- In3Ti4Hf2 (C2/m): HSEsol density of states within about 0.2 eV of the Fermi level 0.500 states/eV per atom
- YInBi2, (110) film, about 9 Å thick: r2SCAN meta-GGA (remark: doubtful) density of states within about 0.2 eV of the Fermi level 0.431 states/eV per atom
- WYO4 (C2/c), (010) face, 5.5 Å thick film: DFT-LDA (remark: doubtful: the cell's symmetry or starting geometry may have kept it from a lower structure) density of states within about 0.2 eV of the Fermi level 0.784 states/eV per atom
- ZrTi3N4 (I4/mmm), (100) surface, 4.3 Å film: DFT-LDA (remark: doubtful) density of states within about 0.2 eV of the Fermi level 0.495 states/eV per atom
- Zr2Ag4Zn3 (Fmmm), (001) surface, 13.4 Å film: r2SCAN meta-GGA density of states within about 0.2 eV of the Fermi level 0.581 states/eV per atom
- In5Ag (Cmmm), (010) face, 19.6 Å thick film: HSE06 hybrid DFT (remark: doubtful) density of states within about 0.2 eV of the Fermi level 0.334 states/eV per atom
- PdCu2 (I4/mmm), (001) surface, 17.8 Å film: HSE06 hybrid DFT density of states within about 0.2 eV of the Fermi level 0.210 states/eV per atom
- Cr2B, (010) film, about 7 Å thick, with Mn for the outermost Cr: DFT (PBEsol) (remark: doubtful) density of states within about 0.2 eV of the Fermi level 0.977 states/eV per atom, spin polarisation near the Fermi level -8.53 %, largest spin moment on one atom 2.354 μB
- CaCuAs (P-6m2), (11-20) surface, 6.1 Å film: r2SCAN meta-GGA density of states within about 0.2 eV of the Fermi level 0.116 states/eV per atom
- WSi2C3 (Imm2): EV93 density of states within about 0.2 eV of the Fermi level 0.427 states/eV per atom
- Mg2YPd (Cmcm), (001) surface, 12.4 Å film: HSE06 hybrid DFT density of states within about 0.2 eV of the Fermi level 0.393 states/eV per atom
- SnGa2Mn2, (0001)-oriented film, film thickness ~15 Å, plane indexed on the ordered lattice, Cd replacing the outermost Ga atoms: r2SCAN meta-GGA density of states within about 0.2 eV of the Fermi level 0.515 states/eV per atom, spin polarisation near the Fermi level -54.23 %, largest spin moment on one atom 3.217 μB